Relaxed structures from a DFT study of a Si vacancy near the interface of HfO2 on Si(001)

They can include metastable forms and reference structures, such as a clean host or a free molecule. Learned potentials proposed many of the starting structures, and made any amorphous part.

A periodic cell (H4Hf39O90Si103, charge -3, net moment 1 μB), relaxed in r2SCAN:
236
Lattice="10.8885 0 0 0 10.8885 0 -0.3885 -0.5417 31.6355" pbc="T T T"
O 1.234 4.107 0.249
O 1.366 9.289 0.179
Si 7.653 8.312 0.383
Si 0.198 10.425 0.428
Si 5.375 10.645 0.449
Si 2.444 3.031 0.552
Si 5.858 4.911 0.748
Si 0.037 5.152 0.683
Si 2.43 8.165 0.732
Si 7.464 3.104 0.766
Si 1.278 1.264 1.692
Si 9.351 9.412 1.699
Si 6.564 1.245 1.88
Si 9.338 3.983 1.928
Si 6.723 6.736 1.919
Si 3.974 9.432 1.935
Si 4.003 4.046 1.956
Si 1.215 6.683 2.036
Si 2.587 -0.036 3.207
Si 10.758 2.556 3.152
Si 10.667 8.098 3.223
Si 8.029 10.746 3.18
Si 5.242 2.589 3.307
Si 8.085 5.416 3.328
Si 5.332 8.052 3.305
Si 2.681 5.389 3.366
Si 9.387 1.24 4.543
Si 1.227 3.959 4.553
Si 6.637 4.003 4.601
Si 1.207 9.463 4.557
Si 3.914 1.24 4.673
Si 9.415 6.776 4.686
Si 6.742 9.344 4.681
Si 4.059 6.706 4.777
Si 10.722 -0.086 5.939
Si 8.047 2.651 5.901
Si 10.766 5.34 5.934
Si 2.547 2.641 5.976
Si 2.585 8.103 5.967
Si 5.335 10.76 5.969
Si 5.507 5.369 6.183
Si 7.994 7.897 6.181
Si 1.135 1.329 7.305
Si 6.646 1.323 7.302
Si 3.913 4.03 7.307
Si 9.157 4.233 7.251
Si 1.188 6.75 7.323
Si 9.348 9.463 7.307
Si 4.02 9.371 7.351
Si 7.283 6.055 7.994
Si 2.567 -0.065 8.623
Si 10.602 2.794 8.588
Si 7.98 -0.049 8.676
Si 5.264 2.69 8.678
Si 2.563 5.414 8.69
Si 5.46 7.908 8.688
Si 10.682 8.119 8.685
Si 6.615 4.313 9.763
Si 9.109 6.756 9.817
Si 3.848 1.334 10.004
Si 9.312 1.408 9.983
Si 1.108 4.08 10.003
Si 1.177 9.518 9.991
Si 6.556 9.496 10.036
Si 3.909 6.808 10.062
Si 7.941 2.898 11.206
Si 10.713 0.043 11.313
Si 10.583 5.485 11.274
Si 7.937 8.124 11.345
Si 5.188 -0.002 11.377
Si 2.483 2.709 11.366
Si 5.262 5.398 11.365
Si 2.517 8.179 11.371
Si 6.545 1.529 12.55
Si 9.32 9.541 12.578
Si 3.888 4.049 12.713
Si 9.315 4.112 12.728
Si 1.156 6.783 12.672
Si 1.153 1.356 12.781
Si 6.591 6.758 12.776
Si 3.848 9.514 12.791
Si 7.948 0.13 13.736
Si 10.654 8.185 13.921
Si 2.587 5.442 14.044
Si 5.226 2.722 14.104
Si -0.171 2.78 14.127
Si 5.194 8.11 14.123
Si 2.502 0.005 14.18
Si 7.964 5.41 14.171
Si 6.648 9.666 15.098
Si 9.192 1.37 15.268
Si 9.443 6.807 15.381
Si 1.075 9.45 15.403
Si 1.281 4.136 15.503
Si 3.933 1.33 15.56
Si 6.556 4.053 15.57
Si 3.886 6.735 15.606
Si 8.09 8.403 16.353
Si 10.291 -0.24 16.498
Si 1.957 7.652 16.614
Si 5.535 0.019 16.718
Si 7.638 2.329 16.743
Si 0.312 5.917 16.678
Si 2.895 3.007 16.867
Si 5.125 5.23 17.067
O 9.143 9.538 17.179
O 6.603 1.144 17.333
O 6.975 7.709 17.292
O 4.023 4.043 17.608
H 8.337 2.884 17.934
O 10.58 0.453 17.992
H 2.174 8.107 18.011
O 5.008 9.913 17.963
O -0.05 5.455 18.206
O 2.353 2.378 18.304
O 5.74 5.789 18.506
Hf 5.971 8.024 18.971
Hf 9.212 10.247 19.26
Hf 0.975 1.412 19.413
O 7.701 9.002 19.404
O 1.667 10.322 19.535
O 3.905 7.918 19.577
Hf 3.676 10.02 19.672
O 10.564 2.862 19.776
O 8.066 0.908 19.876
O 4.297 1.094 19.928
Hf 10.109 4.885 19.932
O 8.569 6.179 19.853
O 5.942 3.037 20.028
Hf 3.897 3.201 20.114
O 10.096 8.775 20.296
Hf 6.807 4.994 20.401
O 2.458 4.597 20.465
O 8.481 3.798 20.612
O 5.472 9.781 20.63
O 6.499 7.16 20.72
O 10.473 0.402 20.762
Hf 6.223 0.955 20.752
O 2.054 1.996 21.046
O 4.797 5.098 21.02
Hf 3.335 6.652 21.118
Hf 8.359 7.873 21.154
Hf 9.203 2.04 21.343
O 0.328 5.296 21.535
Hf 0.848 9.612 21.457
O 1.508 7.673 21.568
O 2.941 10.098 21.621
O 7.617 9.903 21.895
O 7.316 1.969 22.173
O 4.004 2.929 22.192
Hf 1.661 3.828 22.257
O 4.413 7.697 22.328
O 9.133 6.382 22.424
O 6.886 4.975 22.468
O 5.241 0.529 22.639
O -0.239 2.843 22.551
Hf 3.195 0.908 22.706
Hf 5.692 9.149 22.736
O 3.028 5.462 22.923
O 10.188 8.762 22.859
Hf 0.159 6.786 22.989
Hf 5.003 4.549 23.184
O 7.398 7.974 23.247
O 1.068 -0.217 23.251
O 9.206 0.785 23.417
O 2.034 2.283 23.667
Hf 8.616 9.765 23.714
Hf 7.831 6.019 24.009
Hf 0.203 1.504 24.077
Hf 6.8 1.506 24.086
O 0.865 5.064 24.06
O 1.649 7.754 24.339
O 5.948 3.245 24.356
O 6.661 10.378 24.417
O 3.317 -0.216 24.477
O 5.73 5.998 24.513
O 9.945 6.672 24.843
O 4.969 8.606 24.759
Hf 2.622 6.013 24.947
O 3.665 4.262 25.093
O 8.552 4.43 25.226
Hf 1.671 9.606 25.253
O 0.259 2.881 25.538
O 5.157 1.353 25.633
O 8.841 9.626 25.711
O 0.735 0.426 25.786
O 7.992 1.528 25.781
Hf 10.53 4.828 25.776
O 7.663 7.055 25.838
Hf 4.786 10.289 25.899
Hf 5.689 7.271 26.097
Hf 4.403 3.019 26.407
O 3.68 6.844 26.489
O 1.428 5.689 26.556
Hf 9.425 7.787 26.572
O 0.348 8.742 26.703
O 3.055 9.519 26.78
Hf 7.833 3.285 26.881
O 5.979 4.18 26.899
O 6.23 9.201 27.056
Hf 8.019 -0.141 27.336
O 2.532 2.7 27.348
Hf 0.501 1.839 27.359
O 9.811 3.403 27.369
O 9.909 6.012 27.525
O 9.835 0.512 27.869
O 4.519 0.308 27.972
O 7.129 1.692 28.061
Hf 2.398 6.683 28.142
O 6.138 6.724 28.112
O 8.921 8.912 28.219
O 1.456 0.23 28.545
O 3.72 5.272 28.679
Hf -0.051 9.731 28.696
O 4.766 2.937 28.762
O 7.861 4.322 28.763
Hf 3.138 9.939 28.832
Hf 5.89 4.879 28.906
Hf 10.138 4.645 29.046
O 1.642 8.469 28.984
O 0.562 2.98 29.098
O 6.942 -0.47 29.204
Hf 2.539 3.61 29.177
O 1.248 5.372 29.182
O 4.334 8.369 29.185
Hf 6.336 8.456 29.211
Hf 5.661 1.156 29.32
O 7.479 7.301 30.47
O 10.271 10.201 30.53
O 4.432 -0.111 30.643
O 2.819 2.396 30.738
O 5.398 4.806 30.812
H 7.232 2.216 30.901
O 9.851 5.123 30.937
H 2.687 6.964 31.19
O 6.083 8.945 31.539

A periodic cell (H4Hf39O90Si103, charge -2), relaxed in r2SCAN:
236
Lattice="10.8885 0 0 0 10.8885 0 -0.3885 -0.5417 31.6355" pbc="T T T"
O 1.338 9.269 0.18
O 1.219 4.087 0.275
Si 7.645 8.313 0.388
Si 0.179 10.412 0.427
Si 5.369 10.649 0.445
Si 2.43 3.008 0.554
Si 5.852 4.896 0.742
Si 0.006 5.12 0.678
Si 2.405 8.147 0.722
Si 7.466 3.093 0.762
Si 1.26 1.245 1.701
Si 9.337 9.402 1.71
Si 6.555 1.25 1.876
Si 9.332 3.946 1.95
Si 6.718 6.718 1.914
Si 3.95 9.426 1.908
Si 3.997 4.027 1.952
Si 1.164 6.667 2.011
Si 10.755 2.527 3.189
Si 10.638 8.074 3.232
Si 2.571 10.832 3.205
Si 8.024 10.767 3.16
Si 5.24 2.579 3.317
Si 2.613 5.357 3.318
Si 8.073 5.388 3.323
Si 5.303 8.038 3.263
Si 1.174 9.446 4.549
Si 9.369 1.222 4.576
Si 1.229 3.93 4.597
Si 6.65 3.983 4.617
Si 6.692 9.39 4.598
Si 3.901 1.231 4.665
Si 3.945 6.715 4.677
Si 9.405 6.715 4.693
Si 2.58 2.61 6.026
Si 8.023 2.608 5.957
Si 5.302 5.326 6.029
Si 10.777 5.321 5.981
Si 8 8.011 6.043
Si 2.537 8.087 5.956
Si 5.312 10.752 5.954
Si 10.711 10.765 5.958
Si 1.182 1.245 7.322
Si 6.649 1.234 7.327
Si 9.39 3.974 7.327
Si 3.94 9.401 7.317
Si 9.366 9.405 7.349
Si 3.974 3.958 7.422
Si 1.232 6.696 7.359
Si 6.685 6.598 7.458
Si 2.555 -0.115 8.644
Si 8.042 -0.078 8.699
Si 10.72 2.603 8.681
Si 2.589 5.343 8.747
Si 5.294 8.044 8.702
Si 10.713 8.041 8.711
Si 5.374 2.589 8.795
Si 8.009 5.13 8.863
Si 3.866 1.252 10.023
Si 9.161 1.509 10.036
Si 1.182 9.471 10.024
Si 6.606 9.475 10.047
Si 1.15 4.004 10.074
Si 4.009 6.662 10.104
Si 9.351 6.662 10.074
Si 6.923 3.455 10.467
Si 10.672 0.08 11.286
Si 5.247 -0.014 11.424
Si 2.544 2.656 11.41
Si 5.437 5.211 11.429
Si 2.58 8.11 11.395
Si 7.944 8.06 11.375
Si 10.682 5.34 11.496
Si 6.579 1.747 12.369
Si 9.317 9.556 12.555
Si 9.193 3.943 12.699
Si 1.206 6.775 12.735
Si 1.142 1.349 12.793
Si 3.897 4.053 12.766
Si 6.628 6.699 12.833
Si 3.878 9.495 12.789
Si 7.957 0.258 13.623
Si 10.658 8.203 13.941
Si 5.257 2.711 14.122
Si -0.168 2.816 14.131
Si 2.621 5.458 14.125
Si 5.234 8.116 14.134
Si 2.522 0.002 14.178
Si 8.05 5.372 14.202
Si 6.687 9.736 15.029
Si 9.22 1.379 15.245
Si 9.449 6.822 15.415
Si 1.102 9.459 15.416
Si 1.294 4.122 15.543
Si 3.939 1.341 15.572
Si 6.592 4.056 15.588
Si 3.93 6.77 15.65
Si 8.098 8.452 16.349
Si 10.305 -0.221 16.515
Si 5.548 0.023 16.72
Si 0.333 5.926 16.718
Si 1.982 7.673 16.656
Si 7.668 2.32 16.76
Si 2.924 3.023 16.91
Si 5.166 5.236 17.099
O 9.149 9.568 17.189
O 6.63 1.132 17.337
O 6.937 7.802 17.255
O 4.062 4.055 17.649
O 10.586 0.481 17.999
H 8.382 2.848 17.955
O 5.015 9.922 17.96
H 2.149 8.122 18.06
O 2.39 2.394 18.346
O -0.006 5.487 18.251
O 5.795 5.815 18.52
Hf 5.985 8.041 18.989
Hf 9.227 10.26 19.276
Hf 0.988 1.425 19.432
O 7.724 9.003 19.408
O 1.675 10.331 19.534
O 3.918 7.919 19.579
Hf 3.683 10.026 19.677
O 10.576 2.874 19.787
O 8.078 0.915 19.885
O 4.309 1.096 19.936
O 8.579 6.186 19.851
O 5.957 3.043 20.032
Hf 10.119 4.894 19.959
Hf 3.911 3.204 20.125
O 10.115 8.781 20.296
Hf 6.822 5.002 20.415
O 2.468 4.595 20.48
O 8.493 3.806 20.632
O 5.488 9.778 20.622
O 6.516 7.174 20.74
O 10.485 0.41 20.771
Hf 6.233 0.958 20.756
O 4.807 5.102 21.021
O 2.063 1.992 21.066
Hf 3.341 6.651 21.124
Hf 8.38 7.879 21.163
Hf 9.211 2.046 21.358
Hf 0.857 9.611 21.461
O 0.344 5.298 21.553
O 1.516 7.674 21.577
O 2.95 10.099 21.622
O 7.629 9.903 21.898
O 7.32 1.973 22.178
O 4.019 2.926 22.204
Hf 1.673 3.826 22.272
O 4.417 7.698 22.33
O 9.141 6.376 22.424
O 6.892 4.977 22.478
O 5.251 0.521 22.641
O -0.228 2.844 22.562
Hf 3.205 0.905 22.714
Hf 5.705 9.14 22.735
O 3.04 5.462 22.932
O 10.187 8.758 22.855
Hf 0.165 6.787 22.999
Hf 5.013 4.545 23.193
O 1.071 -0.228 23.26
O 7.41 7.977 23.259
O 9.212 0.788 23.419
O 2.044 2.276 23.681
Hf 8.623 9.768 23.721
Hf 7.835 6.022 24.013
Hf 0.211 1.499 24.082
Hf 6.8 1.505 24.086
O 0.872 5.061 24.069
O 1.649 7.747 24.349
O 5.971 3.252 24.367
O 6.664 10.374 24.426
O 3.316 -0.226 24.481
O 5.729 5.998 24.518
O 9.944 6.668 24.847
O 4.973 8.599 24.758
Hf 2.626 6.005 24.952
O 3.666 4.252 25.097
O 8.551 4.428 25.225
Hf 1.672 9.6 25.255
O 0.258 2.874 25.545
O 5.148 1.353 25.618
O 8.848 9.621 25.717
O 0.733 0.418 25.794
O 7.991 1.52 25.782
Hf 10.525 4.819 25.775
O 7.66 7.047 25.848
Hf 4.795 10.286 25.89
Hf 5.684 7.266 26.099
Hf 4.388 3.006 26.413
O 3.674 6.836 26.501
O 1.424 5.674 26.559
Hf 9.42 7.78 26.576
O 0.35 8.732 26.72
O 3.062 9.507 26.78
Hf 7.817 3.284 26.867
O 5.959 4.177 26.904
O 6.233 9.2 27.059
Hf 8.015 -0.14 27.333
Hf 0.491 1.83 27.363
O 2.519 2.694 27.355
O 9.795 3.389 27.369
O 9.905 6.001 27.525
O 9.831 0.5 27.877
O 4.514 0.314 27.961
O 7.12 1.694 28.054
Hf 2.368 6.665 28.138
O 6.128 6.722 28.118
O 8.912 8.9 28.226
O 1.45 0.219 28.553
O 3.699 5.272 28.694
Hf -0.055 9.72 28.697
O 4.75 2.937 28.77
O 7.845 4.321 28.757
Hf 3.137 9.928 28.814
Hf 5.875 4.877 28.9
Hf 10.114 4.627 29.038
O 1.648 8.458 28.993
O 0.546 2.969 29.103
O 6.943 -0.464 29.206
Hf 2.523 3.603 29.18
O 1.224 5.361 29.193
O 4.364 8.403 29.222
Hf 6.357 8.459 29.201
Hf 5.652 1.155 29.308
O 7.484 7.303 30.484
O 10.249 10.193 30.537
O 4.442 -0.084 30.657
O 2.798 2.384 30.742
O 5.389 4.798 30.815
H 7.268 2.211 30.908
O 9.805 5.072 30.94
H 2.662 6.933 31.191
O 6.089 8.954 31.565

A periodic cell (H4Hf39O90Si103, charge -1, net moment 1 μB), relaxed in r2SCAN:
236
Lattice="10.8885 0 0 0 10.8885 0 -0.3885 -0.5417 31.6355" pbc="T T T"
O 1.368 9.295 0.198
O 1.225 4.11 0.27
Si 7.656 8.321 0.385
Si 0.197 10.428 0.427
Si 2.443 3.042 0.55
Si 5.384 10.655 0.452
Si 5.861 4.916 0.745
Si 0.036 5.164 0.687
Si 2.429 8.166 0.739
Si 7.471 3.107 0.773
Si 1.277 1.272 1.679
Si 9.347 9.416 1.7
Si 6.563 1.255 1.893
Si 9.332 4 1.933
Si 4.004 4.065 1.949
Si 6.724 6.742 1.918
Si 3.981 9.433 1.931
Si 1.212 6.692 2.052
Si 10.759 2.565 3.133
Si 2.586 -0.031 3.183
Si 10.647 8.104 3.223
Si 8.024 10.744 3.179
Si 5.238 2.611 3.299
Si 8.078 5.429 3.332
Si 5.337 8.051 3.304
Si 2.696 5.406 3.371
Si 9.391 1.24 4.515
Si 1.233 3.966 4.527
Si 1.196 9.471 4.524
Si 3.905 1.26 4.639
Si 6.631 4.023 4.606
Si 9.388 6.79 4.702
Si 6.734 9.339 4.69
Si 4.085 6.715 4.796
Si 5.322 -0.1 5.929
Si 10.728 -0.073 5.91
Si 8.032 2.627 5.86
Si 10.786 5.36 5.896
Si 2.565 8.115 5.926
Si 2.541 2.647 5.951
Si 5.516 5.356 6.232
Si 7.994 7.927 6.231
Si 9.253 4.134 7.189
Si 6.642 1.318 7.275
Si 1.11 1.36 7.271
Si 3.905 4.017 7.291
Si 1.196 6.757 7.295
Si 3.889 9.506 7.277
Si 9.367 9.486 7.29
Si 7.62 5.721 8.035
Si 2.502 0.001 8.61
Si 7.995 -0.033 8.646
Si 5.258 2.671 8.647
Si 10.623 2.776 8.601
Si 10.701 8.127 8.648
Si 2.556 5.404 8.654
Si 5.223 8.165 8.658
Si 6.637 4.232 9.764
Si 9.165 6.741 9.787
Si 3.852 1.332 9.991
Si 9.324 1.391 9.976
Si 1.128 4.074 9.991
Si 3.904 6.791 10.009
Si 1.182 9.513 9.972
Si 6.575 9.517 9.995
Si 7.963 2.86 11.219
Si 10.722 0.025 11.303
Si 5.289 5.408 11.311
Si 10.599 5.463 11.266
Si 7.923 8.092 11.285
Si 2.531 8.172 11.342
Si 5.197 -0.008 11.36
Si 2.498 2.705 11.356
Si 6.551 1.509 12.549
Si 9.309 9.516 12.531
Si 1.153 6.791 12.642
Si 3.903 4.066 12.674
Si 9.323 4.099 12.72
Si 6.596 6.751 12.749
Si 1.163 1.348 12.76
Si 3.858 9.502 12.764
Si 7.951 0.098 13.739
Si 10.646 8.181 13.915
Si 2.589 5.446 14.029
Si 5.235 2.733 14.093
Si -0.163 2.765 14.115
Si 5.2 8.102 14.106
Si 2.515 -0.005 14.162
Si 7.966 5.4 14.158
Si 6.657 9.635 15.102
Si 9.213 1.347 15.256
Si 9.438 6.793 15.378
Si 1.087 9.442 15.393
Si 3.94 1.329 15.535
Si 1.284 4.12 15.479
Si 6.567 4.054 15.569
Si 3.886 6.743 15.592
Si 8.09 8.383 16.391
Si 10.302 -0.255 16.528
Si 1.957 7.646 16.627
Si 5.533 0.009 16.722
Si 7.656 2.319 16.745
Si 0.31 5.892 16.69
Si 2.892 2.99 16.865
Si 5.12 5.23 17.077
O 9.151 9.521 17.178
O 6.616 1.133 17.304
O 6.956 7.701 17.299
O 4.012 4.041 17.559
H 8.359 2.861 17.936
O 10.576 0.446 18.002
H 2.152 8.079 18.031
O 4.995 9.917 17.951
O -0.036 5.436 18.208
O 2.333 2.347 18.268
O 5.72 5.785 18.508
Hf 5.968 8.019 19.012
Hf 9.219 10.245 19.291
Hf 0.987 1.413 19.441
O 7.713 8.992 19.4
O 1.669 10.314 19.533
O 3.903 7.913 19.574
Hf 3.676 10.022 19.69
O 10.567 2.855 19.777
O 8.574 6.165 19.847
O 8.073 0.908 19.878
O 4.319 1.087 19.924
O 5.965 3.033 20.032
Hf 10.114 4.875 19.955
Hf 3.927 3.193 20.186
O 10.106 8.764 20.302
Hf 6.824 4.976 20.435
O 2.474 4.586 20.477
O 8.499 3.792 20.645
O 5.486 9.756 20.617
O 6.51 7.144 20.731
O 10.479 0.395 20.771
Hf 6.236 0.928 20.769
O 4.81 5.082 21.043
O 2.075 1.993 21.054
Hf 3.339 6.642 21.133
Hf 8.373 7.867 21.168
Hf 9.208 2.027 21.372
O 0.339 5.293 21.541
Hf 0.855 9.602 21.471
O 1.519 7.666 21.575
O 2.948 10.091 21.625
O 7.629 9.902 21.887
O 7.315 1.956 22.186
O 4.032 2.908 22.225
Hf 1.663 3.828 22.278
O 4.422 7.691 22.329
O 9.142 6.374 22.422
O 6.901 4.961 22.488
O 5.242 0.496 22.642
O -0.228 2.84 22.557
Hf 3.196 0.886 22.739
Hf 5.703 9.138 22.753
O 3.036 5.457 22.932
O 10.197 8.759 22.859
Hf 0.167 6.784 23.001
Hf 5.015 4.549 23.215
O 7.415 7.974 23.248
O 1.083 -0.216 23.254
O 9.222 0.783 23.409
O 2.04 2.281 23.677
Hf 8.626 9.766 23.723
Hf 7.846 6.018 24.023
Hf 0.211 1.5 24.092
Hf 6.804 1.503 24.105
O 0.872 5.06 24.065
O 1.651 7.751 24.345
O 5.96 3.247 24.387
O 6.68 10.373 24.422
O 3.318 -0.225 24.495
O 5.744 6.002 24.519
O 9.949 6.67 24.846
O 4.98 8.606 24.761
Hf 2.627 6.013 24.957
O 3.676 4.265 25.097
O 8.56 4.429 25.232
Hf 1.674 9.596 25.274
O 0.267 2.878 25.548
O 5.163 1.344 25.631
O 8.864 9.627 25.714
O 0.739 0.419 25.795
O 8.008 1.529 25.782
Hf 10.536 4.823 25.784
O 7.671 7.058 25.843
Hf 4.793 10.284 25.913
Hf 5.696 7.27 26.106
Hf 4.415 3.017 26.41
O 3.685 6.846 26.494
O 1.433 5.686 26.561
Hf 9.429 7.784 26.581
O 0.36 8.731 26.724
O 3.063 9.51 26.794
Hf 7.839 3.289 26.886
O 5.984 4.187 26.907
O 6.239 9.202 27.06
Hf 8.03 -0.136 27.338
O 2.54 2.702 27.349
Hf 0.509 1.839 27.371
O 9.817 3.404 27.377
O 9.915 6.009 27.53
O 9.843 0.511 27.878
O 4.522 0.311 27.974
O 7.131 1.696 28.055
Hf 2.393 6.683 28.144
O 6.146 6.729 28.116
O 8.922 8.911 28.224
O 1.461 0.229 28.557
O 3.724 5.283 28.687
Hf -0.044 9.729 28.7
O 4.769 2.944 28.766
O 7.865 4.323 28.771
Hf 3.144 9.937 28.839
Hf 5.895 4.885 28.906
O 1.654 8.469 29.004
O 0.57 2.983 29.106
Hf 10.141 4.646 29.051
O 6.951 -0.461 29.206
Hf 2.549 3.617 29.172
O 1.25 5.375 29.189
O 4.361 8.392 29.213
Hf 6.357 8.463 29.206
Hf 5.664 1.16 29.313
O 7.486 7.304 30.48
O 10.262 10.195 30.536
O 4.444 -0.087 30.662
O 2.823 2.413 30.746
O 5.402 4.811 30.817
H 7.263 2.214 30.919
O 9.853 5.138 30.947
H 2.678 6.95 31.204
O 6.101 8.963 31.559

A periodic cell (H4Hf39O90Si103), relaxed in r2SCAN:
236
Lattice="10.8885 0 0 0 10.8885 0 -0.3885 -0.5417 31.6355" pbc="T T T"
O 1.319 9.318 0.21
O 1.189 4.159 0.315
Si 7.629 8.367 0.398
Si 0.154 10.457 0.425
Si 5.351 10.696 0.446
Si 2.407 3.087 0.566
Si 5.821 4.982 0.739
Si -0.007 5.21 0.703
Si 7.439 3.186 0.768
Si 2.352 8.188 0.79
Si 1.23 1.312 1.675
Si 9.316 9.447 1.719
Si 6.523 1.333 1.863
Si 6.685 6.794 1.924
Si 3.93 9.472 1.92
Si 3.968 4.131 1.952
Si 9.291 4.057 1.959
Si 1.116 6.736 2.133
Si 8.01 -0.037 3.117
Si 10.731 2.617 3.14
Si 2.532 0.002 3.175
Si 5.197 2.668 3.29
Si 5.294 8.109 3.293
Si 10.526 8.135 3.325
Si 2.661 5.45 3.396
Si 8.022 5.483 3.352
Si 9.381 1.271 4.511
Si 1.165 9.489 4.533
Si 3.828 1.343 4.606
Si 1.166 4.039 4.551
Si 6.626 4.036 4.611
Si 6.654 9.53 4.577
Si 4.084 6.757 4.81
Si 9.185 6.844 4.843
Si 10.712 -0.052 5.912
Si 5.256 0.011 5.882
Si 8.025 2.628 5.864
Si 10.702 5.422 5.938
Si 2.555 8.142 5.93
Si 2.497 2.705 5.952
Si 5.525 5.348 6.241
Si 7.721 8.225 6.242
Si 9.313 4.032 7.226
Si 3.939 9.52 7.235
Si 1.151 1.328 7.273
Si 6.634 1.327 7.275
Si 3.91 4.019 7.31
Si 1.194 6.771 7.295
Si 9.333 9.534 7.312
Si 7.691 5.37 8.314
Si 5.538 8.194 8.364
Si 2.53 -0.051 8.606
Si 10.708 2.728 8.631
Si 2.593 5.436 8.647
Si 10.662 8.11 8.626
Si 8.021 0.029 8.677
Si 5.233 2.627 8.66
Si 9.162 6.708 9.809
Si 4.103 6.817 9.836
Si 6.62 4.047 9.919
Si 1.192 9.465 9.95
Si 3.843 1.29 10.001
Si 9.389 1.383 10.009
Si 1.184 4.078 9.991
Si 6.622 9.525 9.965
Si 2.642 8.137 11.236
Si -0.122 -0.016 11.31
Si 5.211 -0.046 11.347
Si 8.02 2.766 11.312
Si 5.306 5.405 11.308
Si 10.628 5.427 11.268
Si 7.929 8.079 11.285
Si 2.521 2.688 11.364
Si 9.348 9.477 12.527
Si 6.577 1.427 12.58
Si 1.236 6.768 12.578
Si 3.931 4.045 12.67
Si 9.357 4.08 12.747
Si 3.879 9.466 12.743
Si 1.189 1.325 12.764
Si 6.619 6.729 12.752
Si 7.983 0.032 13.762
Si 10.716 8.148 13.879
Si 2.611 5.415 14.017
Si -0.136 2.734 14.127
Si 5.267 2.705 14.088
Si 5.216 8.074 14.101
Si 2.544 -0.035 14.152
Si 7.993 5.383 14.166
Si 6.674 9.589 15.118
Si 9.236 1.316 15.257
Si 9.485 6.778 15.352
Si 1.114 9.417 15.385
Si 3.964 1.303 15.525
Si 1.306 4.098 15.473
Si 6.593 4.029 15.569
Si 3.901 6.715 15.58
Si 8.122 8.348 16.395
Si 10.326 -0.283 16.53
Si 1.981 7.622 16.622
Si 5.552 -0.016 16.722
Si 7.681 2.292 16.745
Si 0.333 5.869 16.686
Si 2.906 2.96 16.854
Si 5.132 5.204 17.07
O 9.177 9.493 17.172
O 6.638 1.108 17.293
O 7.005 7.649 17.307
O 4.025 4.013 17.535
H 8.389 2.832 17.933
O 5.009 9.894 17.944
O 10.593 0.424 17.997
H 2.185 8.059 18.022
O 2.331 2.318 18.243
O -0.03 5.419 18.196
O 5.717 5.768 18.497
Hf 5.979 8.001 19.004
Hf 9.228 10.236 19.291
Hf 0.998 1.402 19.445
O 7.715 8.99 19.393
O 1.676 10.301 19.536
O 3.912 7.9 19.568
Hf 3.684 10.01 19.697
O 10.577 2.845 19.773
O 8.584 6.157 19.846
O 8.083 0.902 19.87
O 4.334 1.075 19.915
O 5.977 3.025 20.029
Hf 10.121 4.866 19.952
Hf 3.943 3.181 20.206
O 10.108 8.755 20.304
Hf 6.833 4.964 20.438
O 2.481 4.572 20.475
O 8.51 3.785 20.645
O 5.491 9.742 20.618
O 6.515 7.131 20.718
O 10.486 0.386 20.769
Hf 6.249 0.906 20.769
O 4.817 5.071 21.045
O 2.089 1.984 21.053
Hf 3.344 6.633 21.131
Hf 8.375 7.86 21.164
Hf 9.214 2.018 21.371
O 0.343 5.29 21.537
Hf 0.86 9.594 21.475
O 1.525 7.659 21.577
O 2.955 10.085 21.629
O 7.626 9.909 21.885
O 7.318 1.948 22.179
O 4.045 2.896 22.235
Hf 1.663 3.824 22.277
O 4.43 7.681 22.325
O 9.143 6.374 22.421
O 6.907 4.962 22.487
O 5.245 0.488 22.643
O -0.223 2.834 22.555
Hf 3.198 0.88 22.745
Hf 5.7 9.135 22.754
O 3.038 5.448 22.931
O 10.198 8.758 22.859
Hf 0.166 6.781 23
Hf 5.023 4.545 23.219
O 7.413 7.975 23.24
O 1.084 -0.22 23.257
O 9.223 0.782 23.409
O 2.04 2.279 23.678
Hf 8.626 9.766 23.72
Hf 7.846 6.022 24.021
Hf 0.212 1.497 24.095
Hf 6.803 1.504 24.098
O 0.868 5.056 24.062
O 1.647 7.747 24.349
O 5.991 3.258 24.386
O 6.679 10.372 24.431
O 3.312 -0.232 24.498
O 5.739 6.004 24.517
O 9.945 6.671 24.846
O 4.975 8.607 24.758
Hf 2.624 6.006 24.951
O 3.677 4.256 25.098
O 8.554 4.435 25.231
Hf 1.669 9.594 25.275
O 5.145 1.355 25.611
O 0.257 2.876 25.552
O 8.869 9.631 25.712
O 0.737 0.418 25.802
O 8.003 1.53 25.781
Hf 10.527 4.821 25.782
O 7.663 7.065 25.841
Hf 4.794 10.291 25.903
Hf 5.686 7.271 26.1
Hf 4.393 3.011 26.419
O 3.673 6.846 26.49
O 1.423 5.679 26.554
Hf 9.422 7.786 26.579
O 0.36 8.726 26.74
O 3.063 9.506 26.795
Hf 7.821 3.297 26.873
O 5.96 4.188 26.911
O 6.236 9.21 27.058
Hf 8.023 -0.127 27.327
Hf 0.493 1.842 27.377
O 2.522 2.706 27.359
O 9.798 3.406 27.38
O 9.906 6.01 27.53
O 9.834 0.509 27.881
O 4.509 0.331 27.959
O 7.115 1.707 28.045
Hf 2.361 6.685 28.127
O 6.135 6.738 28.114
O 8.909 8.911 28.224
O 1.446 0.232 28.569
O 3.698 5.297 28.682
Hf -0.057 9.729 28.704
O 4.75 2.958 28.788
O 7.846 4.336 28.772
Hf 3.135 9.941 28.825
Hf 5.875 4.898 28.9
O 1.652 8.472 29.016
O 0.547 2.992 29.115
Hf 10.113 4.652 29.052
O 6.943 -0.445 29.206
Hf 2.524 3.635 29.174
O 1.226 5.382 29.189
O 4.378 8.431 29.242
Hf 6.364 8.479 29.19
Hf 5.65 1.17 29.298
O 7.474 7.345 30.503
O 10.218 10.21 30.538
O 4.422 -0.046 30.662
O 2.788 2.458 30.771
O 5.37 4.873 30.816
H 7.279 2.312 30.924
O 9.831 5.172 30.955
H 2.574 6.891 31.293
O 6.086 9.014 31.594
